Computed values

| compound | symmetry | functional | result |
|---|---|---|---|
| NaAtO2F2 | Cmcm | r2SCAN shifted to the HSE06 gap | refractive index extrapolated to infinite wavelength 1.79; ion-clamped dielectric constant 3.20; n at 589 nm 1.82; Δn(λ → ∞) 0.258; birefringence at 589 nm 0.288; Abbe's number 31 |
| Na2HfSnTe4 | P2/m | r2SCAN+rVV10 | avg. Bader charge (Na) 0.85 e; avg. Bader charge (Hf) 1.86 e; avg. Bader charge (Sn) 0.77 e; avg. Bader charge (Te) -1.08 e |
| C7H8S3 | P212121 | r2SCAN+rVV10 | effective electron mass in the b direction 6.2 m₀; electron effective mass along a 6.3 m₀; m_e*[001] 19 m₀ |
| BaCaCuGe2Si | Fmmm | DFT (r2SCAN) | first-neighbor distance r(Cu–Si) 2.25 Å; first-neighbor distance r(Cu–Ge) 2.39 Å; first-neighbor distance r(Ca–Ge) 3.30 Å; first-neighbor distance r(Ba–Ge) 3.41 Å |